1. niobium(V) fluoride (NbF5) (I4/m, tetragonal): PBE+D3(BJ) lowest optical phonon at the zone centre (negative if imaginary) -124.3 cm⁻¹, mean electronic relative permittivity 2.359, long-wavelength refractive index (mean over directions) 1.536, birefringence (extraordinary less ordinary index) 0.001
2. AlB5P6 (P-6m2, hexagonal): GFN1-xTB (tight binding) volume 17.7 Å³ per atom
3. Ge2SSe, sheet, +2% uniaxial strain in its plane, at right angles to a shortest lattice vector: LDA energy relative to the unstrained cell 0.833 meV/atom, uniaxial stress, positive in tension 0.397 N/m
4. PtGeNi2Si4 (P2/m, monoclinic): LDA density of states within about 0.2 eV of the Fermi level 0.329 states/eV per atom